Calculated properties

When cubic SrTiO3 is calculated with r2SCAN+U, the bulk modulus is 189 GPa. As measured, SrTiO3 (Pm-3m) has a bulk modulus of 183 GPa (cubic, polycrystal, 293 K). When EuMg2In5 [P4/mmm] is calculated with GGA-PBE, the bulk modulus is 39 GPa. We ran GGA-PBE on Ti2MoIr3Ga3 [P63/mcm] and found that its bulk modulus is 200 GPa. When Sc3Al2N4 [R-3m] is calculated with r2SCAN meta-GGA, the bulk modulus is 177 GPa.